Simulation summary

According to HSEsol, Na3AlAsP (C2/m) (remark: doubtful: it includes the strain energy of another functional's geometry) has an energy of mixing from Na3AlAs2 and Na3AlP2 in the Ibam structure of 1.305 meV/atom.